one-shot HSE06 on r²SCAN+rVV10 orbitals and geometries gives a substrate-free Hf$_{0.5}$Zr$_{0.5}$O$_2$ film 5 cation layers thick, cut parallel to the (211) plane of the antipolar Pbca crystal (+1.5% equibiaxial strain, adsorbate-free, plane-by-plane Hf/Zr alternation, hkl relative to a 10.0 × 5.2 × 5.1 Å cell) (remark: not checked against measurements) a ΔE$_{bulk}$ of the parent crystal at the same strain vs. the strain-free m-phase (P21/c) of 73.7 meV per cation.

HSE06 on r²SCAN+rVV10 geometries gives a free-standing HfO$_2$ slab (parent phase: tetragonal P42/nmc, orientation: (001), cation layers: 6) (planes indexed in a 3.6 × 3.6 × 5.2 Å lattice, strained by +3% along both in-plane axes, bare surfaces) (remark: not checked against measurements) a ΔE$_{bulk}$ of the parent crystal at the same strain vs. the strain-free m-phase (P21/c) of 265.7 meV per cation.